Simulation summary

Calculations on AuSi2As4 (I-42m) with r²SCAN yield a ρλ figure of merit along the worst transport axis of 43.5 ×10⁻¹⁶ Ω m².